Computed values

formula	case	functional	remark	result
Hf substituting for one Ir atom at a depth of 0.3 Å in Al/Ir-terminated IrAl(110)	-	RPBE on rescaled rev-vdW-DF2 geometries	the same calculation in rev-vdW-DF2 missed its lab check on pure metals	substitution energy (Hf taken from solid Hf, Ir returned to solid Ir) 0.31 eV; segregation energy (from the like site 4.4 Å deep, negative if this site is favored) -1.65 eV
B substituting for one Si atom at a depth of 3.3 Å in Ni/Si-terminated NiSi(010)	indexed with b < a < c	rev-vdW-DF2	this method missed its lab check on pure metals	substitution energy (B taken from gaseous BH3 minus 3/2 H2, Si returned to solid Si) 0.18 eV; segregation energy (from the like site 5.0 Å deep, negative if this site is favored) 0.05 eV
Al-terminated Al<sub>3</sub>Ti(110) surface with one Al atom at 1.1 Å depth replaced by I	I moves off-site on relaxation	BEEF-vdW on rescaled rev-vdW-DF2 geometries	the same calculation in rev-vdW-DF2 missed its lab check on pure metals	substitution energy (I taken from gaseous HI minus ½ H2, Al returned to solid Al) 0.64 eV; segregation energy (from the like site 4.0 Å deep, negative if this site is favored) -1.92 eV
copper incorporated substitutionally at one lattice site 3.4 Å into ferromagnetic nickel from its (100) surface	-	rev-vdW-DF2	this method missed its lab check on pure metals	substitution energy (Cu taken from solid Cu, Ni returned to ferromagnetic solid Ni) 0.17 eV; segregation energy (from the like site 5.2 Å deep, negative if this site is favored) 0.03 eV
Mo in place of one Si atom 5.4 Å below the Si-terminated C49-TiSi2(021) surface	axes a < c < b	RPBE on rescaled rev-vdW-DF2 geometries	the same calculation in rev-vdW-DF2 missed its lab check on pure metals; the real surface would probably be partly covered by its own adatoms	substitution energy (Mo taken from solid Mo, Si returned to solid Si) 1.41 eV
Zr in place of one Mo atom in the top plane of the Mo(110) surface	-	BEEF-vdW on rescaled rev-vdW-DF2 geometries	the same calculation in rev-vdW-DF2 missed its lab check on pure metals	substitution energy (Zr taken from solid Zr, Mo returned to solid Mo) -1.06 eV; segregation energy (from the like site 4.4 Å deep, negative if this site is favored) -0.83 eV
O substituting for one Ru atom at a depth of 1.3 Å in Al-terminated RuAl(100)	O moves off-site on relaxation	BEEF-vdW on rescaled rev-vdW-DF2 geometries	the same calculation in rev-vdW-DF2 missed its lab check on pure metals	substitution energy (O taken from gaseous H2O minus H2, Ru returned to solid Ru) -0.15 eV; segregation energy (from the like site 4.3 Å deep, negative if this site is favored) -2.54 eV
P in place of one Ni atom 4.4 Å below the Ni-terminated δ-Ni2Si(100) surface	axes b < a < c	rev-vdW-DF2	this method missed its lab check on pure metals; the clean slab may be magnetic	substitution energy (P taken from gaseous PH3 minus 3/2 H2, Ni returned to ferromagnetic solid Ni) 1.89 eV
single S_Ru defect on a site 2.3 Å under the stepped (10-15) surface of Ru	-	rev-vdW-DF2	this method missed its lab check on pure metals; metastable, as the impurity lies over 1 eV lower away from the site	substitution energy (S taken from gaseous H2S minus H2, Ru returned to solid Ru) 1.23 eV; segregation energy (from the like site 3.9 Å deep, negative if this site is favored) -0.50 eV
I in place of one Si atom 3.8 Å below the Co/Si-terminated CoSi2(110) surface	-	BEEF-vdW on rescaled rev-vdW-DF2 geometries	the same calculation in rev-vdW-DF2 missed its lab check on pure metals	substitution energy (I taken from gaseous HI minus ½ H2, Si returned to solid Si) 3.67 eV
Ag in place of one Co atom 4.3 Å below the Co/Si-terminated CoSi(100) surface	-	r2SCAN+rVV10 on rescaled rev-vdW-DF2 geometries	the same calculation in rev-vdW-DF2 missed its lab check on pure metals; the slab may have a lower magnetic state; the clean slab may be magnetic	substitution energy (Ag taken from solid Ag, Co returned to ferromagnetic solid Co) 3.02 eV
platinum incorporated substitutionally at one lattice site 1.9 Å into ferromagnetic cobalt from its (0001) surface	-	RPBE on rescaled rev-vdW-DF2 geometries	the same calculation in rev-vdW-DF2 missed its lab check on pure metals	substitution energy (Pt taken from solid Pt, Co returned to ferromagnetic solid Co) -0.04 eV; segregation energy (from the like site 4.0 Å deep, negative if this site is favored) 0.15 eV
Si-terminated ZrSi<sub>2</sub>(021) surface with one Si atom at 5.6 Å depth replaced by O	axes c < a < b	rev-vdW-DF2	this method missed its lab check on pure metals	substitution energy (O taken from gaseous H2O minus H2, Si returned to solid Si) 1.25 eV
substitutional Si at the Al site 5.5 Å below the Al-terminated γ-TiAl(110) surface	hkl relative to the axes of the 4-atom unit cell	rev-vdW-DF2	this method missed its lab check on pure metals	substitution energy (Si taken from solid Si, Al returned to solid Al) -0.38 eV
Mo in place of one Sc atom 4.8 Å below the Sc-terminated ScSi(010) surface	axes c < a < b	RPBE on rescaled rev-vdW-DF2 geometries	the same calculation in rev-vdW-DF2 missed its lab check on pure metals; run without spin, though it may be magnetic	substitution energy (Mo taken from solid Mo, Sc returned to solid Sc) 1.45 eV
one sulfur atom incorporated in MnP-type RhSi at the rhodium lattice site 0.5 Å below the (011) surface terminated by silicon	cell edges b₀ < a₀ < c₀, S sits off the site in the optimized structure	r2SCAN+rVV10 on rescaled rev-vdW-DF2 geometries	the same calculation in rev-vdW-DF2 missed its lab check on pure metals; metastable, as the impurity lies lower away from the site	substitution energy (S taken from gaseous H2S minus H2, Rh returned to solid Rh) 1.12 eV; segregation energy (from the like site 3.3 Å deep, negative if this site is favored) -1.94 eV
P substituting for one Rh atom at a depth of 2.3 Å in Al/Rh-terminated RhAl(110)	P moves off-site on relaxation	RPBE on rescaled rev-vdW-DF2 geometries	the same calculation in rev-vdW-DF2 missed its lab check on pure metals; metastable, as a structure with a displaced host atom lies lower	substitution energy (P taken from gaseous PH3 minus 3/2 H2, Rh returned to solid Rh) 2.85 eV; segregation energy (from the like site 4.3 Å deep, negative if this site is favored) -0.72 eV
Mo in place of one Si atom in the top plane of the Si-terminated PtSi(011) surface	axes b < a < c, Mo relaxes off the site	rev-vdW-DF2	this method missed its lab check on pure metals	substitution energy (Mo taken from solid Mo, Si returned to solid Si) 2.92 eV; segregation energy (from the like site 5.1 Å deep, negative if this site is favored) -0.23 eV
Ag_Cu defect 5.4 Å below the Cu(100) surface	-	BEEF-vdW on rescaled rev-vdW-DF2 geometries	the same calculation in rev-vdW-DF2 missed its lab check on pure metals	substitution energy (Ag taken from solid Ag, Cu returned to solid Cu) 0.43 eV
Ti in place of one Cu atom 3.5 Å below the Al-terminated θ-CuAl2(001) surface	-	rev-vdW-DF2	this method missed its lab check on pure metals	substitution energy (Ti taken from solid Ti, Cu returned to solid Cu) 1.20 eV
As_Nb defect 2.2 Å below the Nb(110) surface	-	RPBE on rescaled rev-vdW-DF2 geometries	the same calculation in rev-vdW-DF2 missed its lab check on pure metals	substitution energy (As taken from gaseous AsH3 minus 3/2 H2, Nb returned to solid Nb) -0.80 eV; segregation energy (from the like site 4.6 Å deep, negative if this site is favored) 0.51 eV
Ge_Rh defect 2.2 Å below the Rh(111) surface	-	rev-vdW-DF2	this method missed its lab check on pure metals	substitution energy (Ge taken from solid Ge, Rh returned to solid Rh) -0.82 eV; segregation energy (from the like site 4.3 Å deep, negative if this site is favored) -0.27 eV
Br in place of one Ir atom 2.2 Å below the stepped Ir(211) surface	-	r2SCAN+rVV10 on rescaled rev-vdW-DF2 geometries	the same calculation in rev-vdW-DF2 missed its lab check on pure metals	substitution energy (Br taken from gaseous HBr minus ½ H2, Ir returned to solid Ir) 4.57 eV; segregation energy (from the like site 4.6 Å deep, negative if this site is favored) -0.70 eV
As_W defect 3.1 Å below the W(100) surface	-	rev-vdW-DF2	this method missed its lab check on pure metals	substitution energy (As taken from gaseous AsH3 minus 3/2 H2, W returned to solid W) 0.70 eV; segregation energy (from the like site 4.6 Å deep, negative if this site is favored) -0.56 eV